tricarbonyl(1,3-cyclohexadiene)ruthenium adsorbed on amorphous SiO2 with 2.1 OSiMe3 and 2.1 OH per nm², adsorbed without dissociation, 0.69/nm² / ωB97M-V//r²SCAN+rVV10 (remark: not checked against measurements; one small patch, and a learned potential made the glass; the surface is metastable, as it has a lower form) / adsorption energy (negative if bound): -0.85 eV
adsorbed nickel cluster of 6 atoms on clean GaN(10-10), unreacted with the surface / HSE06+D3(BJ)//r²SCAN+rVV10 (remark: the same calculation in r2SCAN+rVV10 missed its lab check; the program warned about an electronic state; the flat form isn't level) / energy of the heaped or upright form less the flat-lying form: 0.22 eV